{"compound": "I₄O₁₂Ti", "space_group": "P1̄, #2", "method": "r2SCAN+rVV10", "ΔHf [eV/atom]": -0.8}
{"compound": "Cu₃NbSe₂Te₂", "space_group": "Cmm2, #35", "method": "r2SCAN+rVV10", "ΔHf [eV/atom]": -0.5}
{"compound": "NiO₃Si", "space_group": "C2/c, #15", "method": "r2SCAN+U", "ΔHf [eV/atom]": -2.3}
{"compound": "O₇Tl₄V₂", "space_group": "P3̄m1, #164", "method": "r2SCAN", "ΔHf [eV/atom]": -1.9}
{"compound": "Sr2ZnGe2O7", "space_group": "P-421m", "method": "r2SCAN", "ΔHf [eV/atom]": -2.4}
{"compound": "BaCa₂H₁₄Ti₂", "space_group": "I4/mmm, #139", "method": "r2SCAN", "ΔHf [eV/atom]": -0.6}
{"compound": "MgCoP4O12", "space_group": "C2/c", "method": "r2SCAN+U", "ΔHf [eV/atom]": -2.5}
{"compound": "O₈Te₃Ti", "space_group": "Ia3̄, #206", "method": "r2SCAN", "ΔHf [eV/atom]": -1.6}